Computed values

Task: estimate the transition-state theory on r²SCAN+rVV10 with PBEsol's prefactor result for an Ir adatom on Rh(110) (remark: this method missed its lab check on barriers; functionals disagree on its spin; the slab's magnetism may be an artefact; the prefactor is assumed, and may be tenfold off).
Answer: site-exchange rate per path with a top-layer atom, 25 °C 0.64 s⁻¹, site-exchange rate per path with a top-layer atom, 100 °C 190 s⁻¹, site-exchange rate per path with a top-layer atom, 250 °C 130000 s⁻¹ and site-exchange rate per path with a top-layer atom, 400 °C 4.6e+06 s⁻¹

Q: What does r²SCAN-D4//ωB97X-D3(BJ) give for the ionizing electron–Al(CF3) collision yielding CF3⁺ + Al + 2e in the gas phase (remark: not checked against measurements)?
A: The 0 K thermochemical threshold energy is 11.89 eV.

Task: estimate the ωB97M-V/SMD//B3LYP-D4 with 12 explicit outer waters result for the aqueous equilibrium [Co(OH)(H2O)5]⁺ ⇌ [Co(OH)2(H2O)4] + H⁺ (remark: this method missed its lab check; the method's mean absolute error on like measurements is 1.6 log units).
Answer: −log₁₀ K_a (T = 25 °C) 10.0 and standard-state reaction Gibbs free energy (25 °C) 56.9 kJ mol⁻¹

Task: estimate the LAK on r²SCAN geometries result for an In atom (bonded to 5 O at 2.02 to 2.54 Å) in amorphous In-Ga-Zn oxide (In:Ga:Zn = 3:2:1) (defect-free, quenched sample 2) (remark: such values missed their lab check, which had only other elements; a learned potential made the glass).
Answer: ¹¹⁵In C_Q 236 MHz

Q: What does r²SCAN-D4/SMD//B3LYP-D4 with 12 explicit outer waters give for the acid ionization C6H16NO3⁺(aq) ⇌ H⁺(aq) + C6H15NO3(aq) (ligand, in any protonation state: triethanolamine) (remark: the method's mean absolute error on like measurements is 2.0 log units)?
A: The −log₁₀ K_a (T = 25 °C) is 9.1.

Task: estimate the rev-vdW-DF2 on r²SCAN+rVV10 geometries result for one NO molecule in amorphous-phase SiO2 (at one cell's bottleneck, in a ring of 7 Si and 7 O atoms, centred 2.07 Å from the nearest atom of the undisturbed glass, closest contact N to O 2.58 Å) (remark: not checked against measurements; a learned potential made the glass; the search can miss sites where the gas takes an electron or reacts).
Answer: E_a for permeation (highest transition state on the easiest route through the glass vs. the free gas) 0.67 eV and migration energy E_m (deepest site to the peak of the lowest-barrier path across the glass) 0.94 eV

Task: estimate the RPBE result for pseudomorphic Zr on bare ZrN(100) (remark: the same calculation in r2SCAN+rVV10 missed its lab check on wetting).
Answer: formation energy per atom of monolayer 1 relative to the unstrained bulk metal (negative = wetting) 0.15 eV, energy cost per atom of growing monolayer 2 from strain-free bulk metal -0.03 eV, surface energy change Δγ at 1 ML, with the film metal referenced to its bulk 0.23 J m-2 and E_b(1 ML) = (E_slab + N E_atom − E_ML/slab)/N 5.51 eV

Task: estimate the HSE06 on r²SCAN geometries result for an H atom (neighbours Zn at 1.69 Å (which has 3 O), Zn at 1.70 Å (4 O); nearest O at 2.44 and 2.62 Å) at interstitial H (charge 0; as H on metal; nearest metals Zn at 1.7 Å, Zn at 1.7 Å, Ga at 2.9 Å, Zn at 3.0 Å and Zn at 3.1 Å) in amorphous Ga-Zn-O with Ga:Zn = 1:5 (remark: a learned potential made the glass; the structure isn't a minimum in HSE06; this form is never the stable one in HSE06).
Answer: s-orbital spin population in the atom's PAW sphere 0.135 electrons

Q: What does PBEsol give for polar orthorhombic (Pca21) Hf0.5Zr0.5O2 with Cd on 3.12% of the cation sites and compensating vacancies on 1.56% of the O sites (stress-free, one quasi-random Zr16Hf15CdO63 cell) (remark: not checked against measurements)?
A: The ε_∞ (mean) is 5.31.

Task: estimate the r2SCAN result for a Zn atom (bonded to 5 O; 3.94 Å from the defect) at an O vacancy (charge 0; the missing O was bonded to 2 Ga and 1 Zn; nearest metals Zn at 1.6 Å, Ga at 1.6 Å, Ga at 2.7 Å, Zn at 3.7 Å and Ga at 3.7 Å) in amorphous Ga-Zn-O with Ga:Zn = 1:1 (remark: such values missed their lab check; a learned potential made the glass).
Answer: electric quadrupole interaction constant C_Q(⁶⁷Zn) -26.3 MHz and η_Q 0.51

Task: estimate the r2SCAN result for a Ga atom (bonded to 4 O at 1.82 to 1.87 Å) (the higher in coupling of 2 such) in amorphous In-Ga-Zn oxide (In:Ga:Zn = 2:2:1) (defect-free, quenched sample 8) (remark: such values missed their lab check; a learned potential made the glass).
Answer: ⁷¹Ga NMR quadrupolar coupling parameter C_Q 19.6 MHz and η_Q 0.52

Q: What does ωB97M-V//ωB97X-D3(BJ) give for BCl2Br → BClBr + Cl (gas phase) (remark: not checked against measurements)?
A: The bond dissociation energy D_0 is 5.14 eV.

Q: What does CCSD(T)//PBE0-D3(BJ) give for the gas-phase reaction Rh(allyl)(CO)2 + NH3 → Rh(NH2)(CO)2 + propene (remark: not checked against measurements)?
A: The enthalpy of reaction at 298 K is 113.1 kJ mol⁻¹.

Task: estimate the B3LYP-D4/C-PCM result for the fifth transition state in the aqueous cleavage of the Si-N bond of Si(NH2)2-NH in the ring Si(NH2)2NH(SiH2NH)2 (a cluster model of silicon nitride) by acid hydrolysis with H3O⁺ (3 further explicit waters, etchant at 1 mol/L, associative path; at this point: H transfer).
Answer: Si(central)–N(leaving) bond length 1.985 Å and magnitude of the imaginary vibrational frequency 171 cm⁻¹

Task: estimate the a collision-limit estimate on r²SCAN-D4//PBE0-D3(BJ) result for the gas-phase reaction InCl2(iPr-amd) → InCl2 + iPr-amd (iPr-amd: N,N'-diisopropylacetamidinato) (remark: not checked against measurements).
Answer: log₁₀ of the upper-bound high-pressure-limit rate coefficient in s⁻¹ at 200 °C -16.1, log₁₀ of the upper-bound high-pressure-limit rate coefficient in s⁻¹ at 300 °C -9.7 and log₁₀ of the upper-bound high-pressure-limit rate coefficient in s⁻¹ at 400 °C -5.2

Q: What does r²SCAN+rVV10 give for Mo/W(110) (single adatom, 3% biaxial tensile strain)?
A: The d_TS(ad–W), shortest, lowest-barrier hop is 2.38 Å, the height h at the TS of the most favorable hop, above the top atom of the clean surface is 1.85 Å, the net Bader charge at the saddle point of the lowest-energy hopping path is -0.05 e and the magnitude of the adatom's Hirshfeld spin moment at the transition state of the lowest-barrier hop is 0.00 μB.

Q: What does PBEsol give for the close-packed B-type step (triangular microfacet) on the (111) surface of nickel disilicide (fluorite structure, unreconstructed, terrace ending in a whole Si-Ni-Si layer, one layer high, from the vicinal (221) surface with terraces 11.0 Å wide, third lowest-energy edge termination in PBEsol at midway chemical potentials, whose least coordinated atom is Si with 4 neighbours, with 1 more Si atom per period than the crystal and its terraces would have, for the Si atom with 4 neighbours within 2.80 Å)?
A: The outward relaxation perpendicular to the vicinal surface relative to the bulk-terminated position is -0.04 Å and the average change from bulk in the lengths of bonds to neighboring atoms is -4.9 %.

Task: estimate the r²SCAN+rVV10+SOC result for Ru_S defect in a free-standing 2H-WS2 monolayer (remark: such values missed their lab check).
Answer: (+1/0) charge transition level above the VBM -0.09 eV, (+1/0) charge transition level below the CBM 1.80 eV, ε(+1/0) − E_vac -5.81 eV, (0/−1) charge transition level above the VBM 1.68 eV, (0/−1) charge transition level below the CBM 0.03 eV and ε(0/-1) − E_vac -4.04 eV

Q: What does DD-PBE0 on HSE06 geometries give for interstitial H next to interstitial O in InGaZnO4 in P2/m (Ga and Zn ordered in rows, charge 0, spin 1/2, about C1 symmetry, nucleus: H with 1 O at 0.97 Å, part of the defect, 2.7 Å from the atom with the most spin) (remark: this charge is never the stable one)?
A: The ¹H Fermi contact coupling is -9.31 MHz, the ¹H anisotropic hyperfine constant b (A∥ = a + 2b) is 7.80 MHz and the atomic spin population (Voronoi partitioning) is 0.003 electrons.

Q: What does a mean-field microkinetic model on optB88-vdW//rev-vdW-DF2 (worse than guessing on published processes) give for thermal ALD of Ni2Si on Ni-terminated δ-Ni2Si(100) (axes b < a < c) from NiCp(NO), then Si3H8 (doses: 10 Pa for 2 s then 100 Pa for 10 s, with 5 s purges) (remark: this model missed its lab check; the precursor already loosens a ligand as it lands; the model has no sink for the precursor's carbon, so any that stays limits growth; saturation is unsure, as dense layers rebuild the surface; no growth of Ni2Si, with solid SiC favoured; that may be false, as this functional puts deposition too far uphill)?
A: The net growth per cycle (GPC) of Ni at 200 °C is 0.00 atoms/nm², the net growth per cycle (GPC) of Si at 200 °C is 0.00 atoms/nm², the net growth per cycle (GPC) of Ni at 300 °C is 0.00 atoms/nm², the net growth per cycle (GPC) of Si at 300 °C is 0.00 atoms/nm², the net growth per cycle (GPC) of Ni at 400 °C is 0.00 atoms/nm² and the net growth per cycle (GPC) of Si at 400 °C is 0.00 atoms/nm².

Task: estimate the BEEF-vdW on rev-vdW-DF2 geometries result for an ordered monolayer of the alcohol C12H26O (R-OH → RO* + ½ H2, R = dodecyl) on clean Cu(111) single-crystal surface (4.55 molecules per nm², 1 per cell) (remark: not checked against measurements).
Answer: grafting energy per molecule from the vapour onto the ungrafted surface (favourable when negative) -0.71 eV and WF of the uncoated surface 4.98 eV

Task: estimate the HSE06 ΔSCF on r²SCAN geometries result for an In atom (with a share of the trapped electrons; neighbours O at 2.12, 2.17, 2.17 and 2.21 Å; nearest metal In at 2.84 Å; 3.59 Å from the defect) at interstitial H (charge -1; as a hydroxyl; nearest metals Ga at 2.6 Å, Ga at 2.6 Å, In at 2.8 Å, Ga at 3.1 Å and Ga at 3.1 Å) in amorphous In-Ga-O with In:Ga = 1:5 (remark: not checked against measurements; a learned potential made the glass; metals trap two of the electrons, and in HSE06 such forms are almost never as stable as charge +1; without the cell's charged background, about 0.2 eV higher per unit of positive charge).
Answer: ΔE_B(In 3d) with respect to the pristine-film In average -0.66 eV

Q: What does HSE06 on r²SCAN geometries give for an In atom (bonded to 5 O; 2.47 Å from the defect) at an O vacancy (charge 0; the missing O was bonded to 2 In and 2 Zn; nearest metals Zn at 1.7 Å, In at 1.8 Å, In at 2.5 Å, Zn at 2.6 Å and Zn at 3.5 Å) in amorphous indium gallium zinc oxide with an atomic ratio of In:Ga:Zn = 1:1:2 (remark: such values missed their lab check, which had only other elements; a learned potential made the glass)?
A: The ¹¹⁵In C_Q is 226 MHz.

Q: What does LC-ωPBE-D3(BJ)/SMD//B3LYP-D4 give for the aqueous cleavage of the Si-O bond of Si(OH)3-OCH3 (a cluster model of deposited SiO2) by HF with H3O⁺ (3 further explicit waters, etchant at 1 mol/L, its parts already together, associative path) (remark: this method missed its lab check)?
A: The reactant-complex free energy at 25 °C, referenced to the free reactants is 24.5 kJ mol⁻¹, the ΔG‡(TS1) relative to separated reactants (Si–F formation + 3 H transfers, 25 °C) is 60.3 kJ mol⁻¹, the Gibbs free energy of the intermediate (adduct) relative to the separated reactants at 25 °C is 14.9 kJ mol⁻¹, the ΔG_TS2 relative to the free reactants (Si-O breaking, T = 25 °C) is 24.6 kJ mol⁻¹ and the Gibbs free energy change from the separated reactants to the product complex at 25 °C is -7.9 kJ mol⁻¹.

Task: estimate the transition-state theory with Eckart tunneling on PW6B95-D3(BJ)//ωB97X-D3(BJ) result for the gas-phase ligand exchange Ta((CH3)3CN)(N(CH3)2)3 + Si2H6 → TaH((CH3)3CN)(N(CH3)2)2 + CH3N(CH3)SiH2SiH3 (remark: not checked against measurements).
Answer: log₁₀[k_∞(100 °C)/(cm³ molec⁻¹ s⁻¹)] -19.4, log₁₀[k_∞(200 °C)/(cm³ molec⁻¹ s⁻¹)] -18.8, log₁₀[k_∞(300 °C)/(cm³ molec⁻¹ s⁻¹)] -18.3 and log₁₀[k_∞(400 °C)/(cm³ molec⁻¹ s⁻¹)] -17.9

Task: estimate the TASK on r²SCAN geometries result for Si3Ge (P-4m2) with a substitutional Al concentration of 2.5×10²⁰/cm³ (2.08% of Ge lattice sites) (ordered alloy, periodic array of neutral dopants, at the undoped r2SCAN lattice, no spin-orbit coupling) (remark: the same calculation in HSE06 missed its lab check).
Answer: optical effective mass of the undoped host at the same hole concentration in the rigid-band approximation 0.286 m_e and rigid-band unscreened plasma energy of the pristine host at equal hole density 1.10 eV

Task: estimate the PBE0-D3(BJ)//ωB97X-D3(BJ) result for dissociative ionization of gaseous CrOF into CrF + O⁺ + 2 e⁻ by electron impact (remark: not checked against measurements).
Answer: 0 K thermochemical threshold energy 18.63 eV

Q: What does r²SCAN+rVV10 give for antipolar orthorhombic (Pbca) Hf0.5Zr0.5O2 doped with 6.25 cat.% Te (stress-free, one quasi-random Hf15Zr15Te2O64 cell)?
A: The mean Bader charge on Te atoms is 2.48 e, the mean Bader charge on Hf atoms is 2.73 e, the mean Bader charge on Zr atoms is 2.69 e and the mean Bader charge on O atoms is -1.35 e.

Q: What does r2SCAN give for Cu_Ru in Ru2Al3 in I4/mmm, No. 139?
A: The relaxation volume in a 245-site supercell is -0.1 Å³, the shortest defect–Al distance is 2.58 Å and the displacement of the Cu defect atom from its site center is 0.07 Å.

Q: What does HSE06 (partly with r²SCAN force constants) + T-matrix and Boltzmann transport give for Sb on Ga's site in zinc-blende GaAs in F-43m (charge +1, 1 unpaired electron, no free-carrier scattering) (remark: the same calculation in r2SCAN missed its lab check on dopants that give free carriers; the defect's scattering is probably a little low; leaves out scattering by the defect's spin or reorientation; from a small supercell, whose images affect the defect strongly)?
A: The lattice thermal conductivity at room temperature for a defect concentration of 1 × 10¹⁷ cm⁻³ is 45.9 W/mK, the κ_lat(300 K) at a defect concentration of 1×10¹⁸ cm⁻³ is 44.1 W/mK, the phonon contribution to the thermal conductivity at room temperature with 1 × 10¹⁹ defects per cm³ is 36.2 W/mK, the 300 K lattice thermal conductivity at a defect density of 1E20 cm-3 is 21.0 W/mK and the k_L (300 K, defect conc. 1e21 cm⁻³) is 7.65 W/mK.

Task: estimate the ωB97M-V//ωB97X-D3(BJ) result for dissociative electron ionisation of an isolated TeH(NCO) molecule into TeH⁺, neutral NCO and 2 outgoing electrons (remark: not checked against measurements).
Answer: 0 K thermochemical threshold energy 11.42 eV

Task: estimate the r²SCAN+rVV10 result for a surface Ru atom (bonded to H and 9 Ru; level with the adsorbate-free surface's top heavy atom; one of 3 alike) beside reacted HI (split into I (on Ru) and H (on Ru)) on bare Ru(0001) (coverage 0.99 per nm²) (remark: other products may be lower).
Answer: bond length d(Ru-H) 1.91 Å, lower end of the Ru–Ru bond-length range 2.59 Å and longest Ru-Ru bond distance 2.73 Å